First-principles data

We ran r2SCAN on the (001) surface of Ca2Sn (space group Pnma) (19.2 Å film) (remark: doubtful: it includes the strain energy of another functional's geometry) and found that its surface energy per unit area is 1.10 J/m^2.
When a neutral nitrogen antisite on the carbon site in Zr$_{2}$CN (space group P4/mmm, #123) (relative to the pure elements, supercell of 32 atoms) is calculated with r2SCAN, the E$_{form}$ is -1.64 eV.
We ran rev-vdW-DF2 on neutral interstitial cadmium in CdAs$_{2}$ (space group I4$_{1}$22, #98) (24-atom supercell, As-rich conditions) (remark: doubtful: it includes the strain energy of another functional's geometry) and found that its E$_{form}$ is 0.88 eV.
When the (11$\bar{2}$0) surface plane of Tl$_{2}$VCS (space group P$\bar{6}$m2, #187) (5.2 Å thick film) is calculated with PBEsol, the workfunction is 3.88 eV.
We ran MACE-MPA-0 (machine-learned potential) on Zn substituting for Sc (site 2 of 2) in CdSc2S4 (space group I-4) (1 in 10) and found that its energy of substitution is 3.06 eV.
We ran PET-OMat-S (machine-learned potential) on a sheet of Zr2Se3S (remark: doubtful: the cell and its end members may not have kept one structure) and found that its mixing enthalpy ΔH$_{mix}$ with respect to ZrS$_{2}$ and ZrSe$_{2}$ in the same 2D structure is 0.941 meV per atom.
When TaWCN (space group Pmm2, #25) is calculated with SCAN (remark: doubtful: it includes the strain energy of another functional's geometry), the heat of formation is -0.66 eV/atom.
When the (010) surface of Te2GeO6 (space group P21/c) (13.8 Å film) is calculated with HSE06, the IP is 7.67 eV.
We ran PBEsol on Sn substituting for P in a sheet of P (1 in 32) (remark: doubtful) and found that its workfunction is 5.71 eV.
When Ti2SiGe (space group C2/m) is calculated with WC, the theoretical energy gap is 0.00 eV.
We ran PBEsol on the (10$\bar{1}$0) surface plane of α-Zr (space group P6$_{3}$/mmc, #194) (13.8 Å thick film) and found that its workfunction is 3.90 eV. When Zr (P63/mmc) is measured, the work function is 4.05 eV (thermionic).
We ran r2SCAN on a sheet of CuI (space group P3m1, #156) (3 layers thick) and found that its orientationally averaged effective hole mass (harmonic average) is 0.572 m_0.